Simulation summary

MgZr9In2 in P4/mmm, neutral H interstitial, 24-atom cell, from the pure elements / HSE06 (remark: doubtful: it includes the strain energy of another functional's geometry) / defect formation energy -1.0 eV
Ba2MgP2 in Ibam, neutral Mg interstitial, 30-atom cell, from the pure elements / PET-MAD-S 1.6 (machine-learned potential) / defect formation energy 1.0 eV
Cu7Si in #225, neutral Cu vacancy (V_Cu) (next to 12 Cu), supercell size: 32 atoms, chemical potential limit: Si-rich / MS1 (remark: doubtful: it includes the strain energy of another functional's geometry) / defect formation energy 0.8 eV
W2Mo3S6Se4 in #8, neutral W vacancy (V_W) (next to 3 S and 3 Se), 30-atom host supercell, chemical potentials taken from the elemental phases / rVV10 / defect formation energy 5.0 eV